Calculated properties

With LAK + Boltzmann transport with a constant mean free path, we obtain for YRhB4 (Pbam) (r2SCAN structure, axes c < a < b) (remark: the same calculation in r2SCAN missed its lab check; the mean Hall coefficient's sign depends on the scattering that is assumed) a low-field ordinary Hall constant at 295 K for a field applied along the a direction (positive if hole-like) of -3.15 ×10⁻¹⁰ m³/C, an ordinary Hall coefficient for B ∥ b and ω<sub>cτ</sub> ≪ 1 at 295 K (R<sub>H</sub> < 0 for electrons) of 3.49 ×10⁻¹⁰ m³/C, a R<sub>H</sub> (ordinary, B → 0, B ∥ c, T = 295 K, negative if electron-like) of -5.25 ×10⁻¹⁰ m³/C and an ordinary R<sub>H</sub> at 295 K (low-field limit, directional average, negative if electron-like) of -1.64 ×10⁻¹⁰ m³/C.
With HSE06 + Boltzmann transport with a constant relaxation time, we obtain for Ta2N (P-31m) (r2SCAN structure) (remark: the same calculation in r2SCAN missed its lab check on Hall coefficients for a constant mean free path; so anisotropic that a polycrystal's value can lie far from the mean) a low-field ordinary Hall constant at 295 K for a field applied along the a direction (positive if hole-like) of -2.03 ×10⁻¹⁰ m³/C, a R<sub>H</sub> (ordinary, B → 0, B ∥ c, T = 295 K, negative if electron-like) of 1.11 ×10⁻¹⁰ m³/C and an ordinary R<sub>H</sub> at 295 K (low-field limit, directional average, negative if electron-like) of -0.981 ×10⁻¹⁰ m³/C.
Calculations on In1 Ru1 Sc2 (P4/mmm) (r2SCAN lattice parameters and atomic positions) with r2SCAN+SOC + Boltzmann transport with a constant relaxation time (remark: the same calculation in r2SCAN missed its lab check on Hall coefficients for a constant mean free path) yield a low-field ordinary Hall constant at 295 K for a field applied along the a direction (positive if hole-like) of 2.60 ×10⁻¹⁰ m³/C, a R<sub>H</sub> (ordinary, B → 0, B ∥ c, T = 295 K, negative if electron-like) of 5.92 ×10⁻¹⁰ m³/C and an ordinary R<sub>H</sub> at 295 K (low-field limit, directional average, negative if electron-like) of 3.71 ×10⁻¹⁰ m³/C.
Calculations on Ir2 Si1 (Pnma) (crystal structure from r2SCAN, cell edges b, a, c in order of increasing length) with PBEsol + Boltzmann transport with a constant relaxation time (remark: the same calculation in r2SCAN missed its lab check on Hall coefficients for a constant mean free path; a component's sign depends on the scattering that is assumed) yield a low-field ordinary Hall constant at 295 K for a field applied along the a direction (positive if hole-like) of 4.20 ×10⁻¹⁰ m³/C, an ordinary Hall coefficient for B ∥ b and ω<sub>cτ</sub> ≪ 1 at 295 K (R<sub>H</sub> < 0 for electrons) of 2.16 ×10⁻¹⁰ m³/C, a R<sub>H</sub> (ordinary, B → 0, B ∥ c, T = 295 K, negative if electron-like) of 1.23 ×10⁻¹⁰ m³/C and an ordinary R<sub>H</sub> at 295 K (low-field limit, directional average, negative if electron-like) of 2.53 ×10⁻¹⁰ m³/C.
Calculations on C1 Nb2 (P-3m1) (r2SCAN lattice parameters and atomic positions) with r2SCAN+SOC + Boltzmann transport with a constant relaxation time (remark: the same calculation in r2SCAN missed its lab check on Hall coefficients for a constant mean free path; the lattice has imaginary phonons at 295 K in one or more functionals) yield a low-field ordinary Hall constant at 295 K for a field applied along the a direction (positive if hole-like) of -38.3 ×10⁻¹⁰ m³/C, a R<sub>H</sub> (ordinary, B → 0, B ∥ c, T = 295 K, negative if electron-like) of -27.7 ×10⁻¹⁰ m³/C and an ordinary R<sub>H</sub> at 295 K (low-field limit, directional average, negative if electron-like) of -34.8 ×10⁻¹⁰ m³/C.
Calculations on tetragonal Mo<sub>2</sub>B (r2SCAN lattice parameters and atomic positions) with r2SCAN + Boltzmann transport with a constant relaxation time (remark: this method missed its lab check on Hall coefficients for a constant mean free path; the lattice has imaginary phonons at 295 K in one or more functionals) yield a low-field ordinary Hall constant at 295 K for a field applied along the a direction (positive if hole-like) of -2.04 ×10⁻¹⁰ m³/C, a R<sub>H</sub> (ordinary, B → 0, B ∥ c, T = 295 K, negative if electron-like) of -1.45 ×10⁻¹⁰ m³/C and an ordinary R<sub>H</sub> at 295 K (low-field limit, directional average, negative if electron-like) of -1.85 ×10⁻¹⁰ m³/C.
Calculations on Lu3Cu4Ge4 (Immm) (r2SCAN structure, axes a < b < c) with LAK + Boltzmann transport with a constant mean free path (remark: the same calculation in r2SCAN missed its lab check; a component's sign depends on the scattering that is assumed; so anisotropic that a polycrystal's value can lie far from the mean) yield a low-field ordinary Hall constant at 295 K for a field applied along the a direction (positive if hole-like) of 5.29 ×10⁻¹⁰ m³/C, an ordinary Hall coefficient for B ∥ b and ω<sub>cτ</sub> ≪ 1 at 295 K (R<sub>H</sub> < 0 for electrons) of 4.14 ×10⁻¹⁰ m³/C, a R<sub>H</sub> (ordinary, B → 0, B ∥ c, T = 295 K, negative if electron-like) of 10.6 ×10⁻¹⁰ m³/C and an ordinary R<sub>H</sub> at 295 K (low-field limit, directional average, negative if electron-like) of 6.67 ×10⁻¹⁰ m³/C.
Calculations on I (Immm) (r²SCAN geometry, a < b < c setting) with LAK + Boltzmann transport with a constant relaxation time (remark: the same calculation in r2SCAN missed its lab check on Hall coefficients for a constant mean free path; without dispersion, so weakly bound layers or chains may lie too far apart; the lattice has imaginary phonons at 295 K in one or more functionals; a component's sign depends on the scattering that is assumed; so anisotropic that a polycrystal's value can lie far from the mean; numerically unsure, as it hardly conducts in one direction) yield a low-field ordinary Hall constant at 295 K for a field applied along the a direction (positive if hole-like) of 7.33 ×10⁻¹⁰ m³/C, an ordinary Hall coefficient for B ∥ b and ω<sub>cτ</sub> ≪ 1 at 295 K (R<sub>H</sub> < 0 for electrons) of -0.376 ×10⁻¹⁰ m³/C, a R<sub>H</sub> (ordinary, B → 0, B ∥ c, T = 295 K, negative if electron-like) of 0.765 ×10⁻¹⁰ m³/C and an ordinary R<sub>H</sub> at 295 K (low-field limit, directional average, negative if electron-like) of 2.57 ×10⁻¹⁰ m³/C.
Calculations on Ni1 P2 Ta1 (Pnma) (crystal structure from r2SCAN, cell edges b, a, c in order of increasing length) with r2SCAN+SOC + Boltzmann transport with a constant relaxation time (remark: the same calculation in r2SCAN missed its lab check on Hall coefficients for a constant mean free path) yield a low-field ordinary Hall constant at 295 K for a field applied along the a direction (positive if hole-like) of 9.85 ×10⁻¹⁰ m³/C, an ordinary Hall coefficient for B ∥ b and ω<sub>cτ</sub> ≪ 1 at 295 K (R<sub>H</sub> < 0 for electrons) of 3.90 ×10⁻¹⁰ m³/C, a R<sub>H</sub> (ordinary, B → 0, B ∥ c, T = 295 K, negative if electron-like) of 0.858 ×10⁻¹⁰ m³/C and an ordinary R<sub>H</sub> at 295 K (low-field limit, directional average, negative if electron-like) of 4.87 ×10⁻¹⁰ m³/C.
With r2SCAN + Boltzmann transport with a constant mean free path, we obtain for Ir1 Zr2 (I4/mcm) (r2SCAN lattice parameters and atomic positions) (remark: this method missed its lab check; the lattice has imaginary phonons at 295 K in one or more functionals; the mean Hall coefficient's sign depends on the scattering that is assumed; the bands' parts of the mean Hall coefficient nearly cancel, so unequal scattering could change even its sign) a low-field ordinary Hall constant at 295 K for a field applied along the a direction (positive if hole-like) of -0.224 ×10⁻¹⁰ m³/C, a R<sub>H</sub> (ordinary, B → 0, B ∥ c, T = 295 K, negative if electron-like) of -1.86 ×10⁻¹⁰ m³/C and an ordinary R<sub>H</sub> at 295 K (low-field limit, directional average, negative if electron-like) of -0.770 ×10⁻¹⁰ m³/C.
With PBEsol + Boltzmann transport with a constant relaxation time, we obtain for Chevrel phase LuMo<sub>6</sub>S<sub>8</sub> (r2SCAN lattice parameters and atomic positions) (remark: the same calculation in r2SCAN missed its lab check on Hall coefficients for a constant mean free path; so anisotropic that a polycrystal's value can lie far from the mean) a low-field ordinary Hall constant at 295 K for a field applied along the a direction (positive if hole-like) of 12.9 ×10⁻¹⁰ m³/C, a R<sub>H</sub> (ordinary, B → 0, B ∥ c, T = 295 K, negative if electron-like) of 56.4 ×10⁻¹⁰ m³/C and an ordinary R<sub>H</sub> at 295 K (low-field limit, directional average, negative if electron-like) of 27.4 ×10⁻¹⁰ m³/C.
Calculations on LiPdGa2 (Fm-3m) (r2SCAN structure) with r2SCAN+SOC + Boltzmann transport with a constant relaxation time (remark: the same calculation in r2SCAN missed its lab check on Hall coefficients for a constant mean free path) yield a low-field Hall coefficient R<sub>0</sub> at T = 295 K of 1.32 ×10⁻¹⁰ m³/C.